First-principles data

r2SCAN+rVV10 run on ordered CdTe0.8Se0.2 (P3m1), 300 K finished: phonon frequency below which 50% of the heat is carried = 25 cm-1, phonon frequency below which 90% of the heat is carried = 61 cm-1
DFT-r2SCAN run on BaCuMgF7 (P2_1/c), 300 K finished: phonon frequency below which 50% of the heat is carried = 44 cm-1, phonon frequency below which 90% of the heat is carried = 140 cm-1
r2SCAN+U run on MnCrSnO6 (P4_2nm), 600 K finished: phonon frequency below which 50% of the heat is carried = 91 cm-1, phonon frequency below which 90% of the heat is carried = 267 cm-1
r2SCAN+rVV10 run on KNdGeS4 (P2_1), 600 K finished: phonon frequency below which 50% of the heat is carried = 32 cm-1, phonon frequency below which 90% of the heat is carried = 141 cm-1
r2SCAN+U run on Co2Te3O8 (C2/c), at 300 K finished: phonon frequency below which 50% of the heat is carried = 42 cm-1, phonon frequency below which 90% of the heat is carried = 181 cm-1
r2SCAN+rVV10 run on PaOI2 (R3m), 600 K finished: phonon frequency below which 50% of the heat is carried = 53 cm-1, phonon frequency below which 90% of the heat is carried = 114 cm-1
DFT-r2SCAN run on IrSe2F (C2/m), 600 K finished: phonon frequency below which 50% of the heat is carried = 55 cm-1, phonon frequency below which 90% of the heat is carried = 121 cm-1
DFT-r2SCAN run on CuMgRhO4 (Imma), 600 K finished: phonon frequency below which 50% of the heat is carried = 67 cm-1, phonon frequency below which 90% of the heat is carried = 180 cm-1
r2SCAN+U run on Ba3Nb2VO9 (P-3m1), 300 K finished: phonon frequency below which 50% of the heat is carried = 61 cm-1, phonon frequency below which 90% of the heat is carried = 251 cm-1
r2SCAN+rVV10 run on La2OSe2 (Pnma), 600 K finished: phonon frequency below which 50% of the heat is carried = 39 cm-1, phonon frequency below which 90% of the heat is carried = 124 cm-1
DFT-r2SCAN run on Mg2PdO4 (Cmmm), at 600 K finished: phonon frequency below which 50% of the heat is carried = 150 cm-1, phonon frequency below which 90% of the heat is carried = 338 cm-1
DFT-r2SCAN run on Ba6Re2ON6 (R-3), 300 K finished: phonon frequency below which 50% of the heat is carried = 35 cm-1, phonon frequency below which 90% of the heat is carried = 82 cm-1
DFT-r2SCAN run on PtSiSb (Pbca), 600 K finished: phonon frequency below which 50% of the heat is carried = 58 cm-1, phonon frequency below which 90% of the heat is carried = 102 cm-1
r2SCAN+U run on Ca3MnO4 (C2/m), 300 K finished: phonon frequency below which 50% of the heat is carried = 94 cm-1, phonon frequency below which 90% of the heat is carried = 313 cm-1
DFT-r2SCAN run on K3Tm(PO4)2 (P21/m), at 300 K finished: phonon frequency below which 50% of the heat is carried = 53 cm-1, phonon frequency below which 90% of the heat is carried = 188 cm-1
r2SCAN+rVV10 run on CdBe4Te5 (I-4m2), at 300 K finished: phonon frequency below which 50% of the heat is carried = 59 cm-1, phonon frequency below which 90% of the heat is carried = 113 cm-1
DFT-r2SCAN run on RuP2O7 (P-1), at 300 K finished: phonon frequency below which 50% of the heat is carried = 65 cm-1, phonon frequency below which 90% of the heat is carried = 180 cm-1
DFT-r2SCAN run on InGeF7 (P2_1), 600 K finished: phonon frequency below which 50% of the heat is carried = 61 cm-1, phonon frequency below which 90% of the heat is carried = 516 cm-1
r2SCAN+U run on BaLa4Cu4FeO13 (P4/m), 300 K finished: phonon frequency below which 50% of the heat is carried = 56 cm-1, phonon frequency below which 90% of the heat is carried = 348 cm-1
DFT-r2SCAN run on Dion–Jacobson CsBiNb2O7, 300 K finished: phonon frequency below which 50% of the heat is carried = 38 cm-1, phonon frequency below which 90% of the heat is carried = 378 cm-1
DFT-r2SCAN run on Mg2CdO3 (P-3m1), at 300 K finished: phonon frequency below which 50% of the heat is carried = 98 cm-1, phonon frequency below which 90% of the heat is carried = 325 cm-1
DFT-r2SCAN run on ordered CaSe0.2S0.8 (C2/m), 600 K finished: phonon frequency below which 50% of the heat is carried = 78 cm-1, phonon frequency below which 90% of the heat is carried = 183 cm-1
DFT-r2SCAN run on MgZn4O5 (P3m1), at 300 K finished: phonon frequency below which 50% of the heat is carried = 79 cm-1, phonon frequency below which 90% of the heat is carried = 209 cm-1
r2SCAN+rVV10 run on Pt2Te3 (R-3m), 300 K finished: phonon frequency below which 50% of the heat is carried = 56 cm-1, phonon frequency below which 90% of the heat is carried = 92 cm-1
DFT-r2SCAN run on CaSmCuO3Cl (P4/nmm), 300 K finished: phonon frequency below which 50% of the heat is carried = 99 cm-1, phonon frequency below which 90% of the heat is carried = 461 cm-1
r2SCAN+rVV10 run on Ba2YAlS5 (Cmc21), at 300 K finished: phonon frequency below which 50% of the heat is carried = 43 cm-1, phonon frequency below which 90% of the heat is carried = 140 cm-1
DFT-r2SCAN run on double perovskite Sr2InSbO6, 300 K finished: phonon frequency below which 50% of the heat is carried = 67 cm-1, phonon frequency below which 90% of the heat is carried = 229 cm-1
r2SCAN+rVV10 run on BaGeSe3 (Cmce), at 300 K finished: phonon frequency below which 50% of the heat is carried = 29 cm-1, phonon frequency below which 90% of the heat is carried = 98 cm-1
DFT-r2SCAN run on Ca2Zn2P3 (C2/m), 300 K finished: phonon frequency below which 50% of the heat is carried = 55 cm-1, phonon frequency below which 90% of the heat is carried = 158 cm-1
r2SCAN+rVV10 run on KNdSiS4 (P21), at 600 K finished: phonon frequency below which 50% of the heat is carried = 32 cm-1, phonon frequency below which 90% of the heat is carried = 180 cm-1
DFT-r2SCAN run on Tb3NS3 (Pnma), 600 K finished: phonon frequency below which 50% of the heat is carried = 47 cm-1, phonon frequency below which 90% of the heat is carried = 177 cm-1
DFT-r2SCAN run on Sr3(BO3)As (P6_3/mmc), 600 K finished: phonon frequency below which 50% of the heat is carried = 58 cm-1, phonon frequency below which 90% of the heat is carried = 183 cm-1